Computed values

Calculations on triclinic C$_{11}$H$_{15}$N$_3$O$_6$ (No. 2) with r2SCAN+rVV10 yield a convex hull distance ΔE$_{hull}$ of 281 meV atom⁻¹, a cohesive energy per atom of 4.67 eV/atom and a crystal density of 1.56 g/cm^3.
With r2SCAN+rVV10, we obtain for orthorhombic PbLiNaCl$_4$ (No. 74) a convex hull distance ΔE$_{hull}$ of 60 meV atom⁻¹, a cohesive energy per atom of 3.37 eV/atom, a crystal density of 3.51 g/cm^3 and a formation energy per atom including spin-orbit coupling of -1.744 eV/atom.